Calculated properties

La2Pd6BSn (C2/m), neutral Pd vacancy, 30-atom cell, from the pure elements
functional: r2SCAN
ΔE$_{f}$: 1.48 eV

GaBP2 (Pmc21), neutral B vacancy, 32-atom cell, from the pure elements
functional: r2SCAN
ΔE$_{f}$: 3.07 eV

GeSiC (P1), neutral H interstitial, vs. pure elements, 48 atoms/cell
functional: vdW-DF3-opt2
remark: doubtful: it includes the strain energy of another functional's geometry
ΔE$_{f}$: 0.24 eV

Sr$_{2}$Zn$_{3}$Al$_{4}$Si (P$\bar{4}$m2), neutral H interstitial, vs. pure elements, 30 atoms/cell
functional: PET-OMat-S (machine-learned potential)
ΔE$_{f}$: 0.22 eV